## rhombohedral germanium telluride (11-20) with a hexagonal niobium nitride (10-10) overlayer
r²SCAN+rVV10 with HSE06 band edges results
remark: this method failed a lab check: a barrier's change between two metals on one substrate
electron barrier: 0.91 eV

## tantalum disulfide/1L-ZrSe2 contact
r²SCAN+rVV10 with HSE06 band edges results
remark: this method failed a lab check: a barrier's change between two contacts, against spectra
electron barrier: 0.985 eV
hole barrier: 0.057 eV

## ruthenium aluminide (110)/Sr-terminated orthorhombic perovskite-structured strontium hafnate (101) interface
r²SCAN+rVV10 with HSE06 band edges results
electron barrier: 2.36 eV

## cadmium sulfide (10-10)–bismuth interface
r²SCAN with HSE06 band edges results
remark: this method failed a lab check: a barrier's change between two contacts on one III–V crystal; this method failed a lab check: a barrier's change between two nitrides or other such compounds on Si or Ge
electron barrier: 0.57 eV
hole barrier: 1.60 eV

## silver(111)/1L-α-In2Se3 (tetrahedral indium down) contact
r²SCAN+rVV10 with HSE06 band edges results
remark: this method failed a lab check: a barrier's change between two contacts, against spectra
electron barrier: 0.168 eV
hole barrier: 1.37 eV

## TiC on InAlP2(001)
r²SCAN with HSE06 band edges results
remark: this method failed a lab check: a barrier's change between two contacts on one III–V crystal; this method failed a lab check: a barrier's change between two nitrides or other such compounds on Si or Ge
electron barrier: 0.90 eV
hole barrier: 1.33 eV

## indium phosphide (001)–TiRu interface
r²SCAN with HSE06 band edges results
remark: this method failed its lab check
electron barrier: 0.29 eV
hole barrier: 1.04 eV

## HfRu on SiGe(110)
r²SCAN with HSE06 band edges results
remark: this method failed its lab check
electron barrier: 0.56 eV
hole barrier: 0.47 eV